Calculated properties

| Compound | Space group | Method | Lattice constant a [Å] | Lattice constant b [Å] | Lattice constant c [Å] | Density [g/cm³] | Mean distance to the nearest neighbour [Å] | Shortest distance between two atoms [Å] |
|---|---|---|---|---|---|---|---|---|
| La4 N2 Se3 | Pnnm, no. 58 | PBE | 7.196 | 15.94 | 4.127 | 5.755 | 2.626 | 2.372 |